DFT results

Calculations on tetragonal PbGeAs2 [I-42d] with LAK (remark: doubtful: it relaxed to a cell whose proportions differ from the given one's by over 8%) yield a median energy of the optical transitions of 2.129 eV.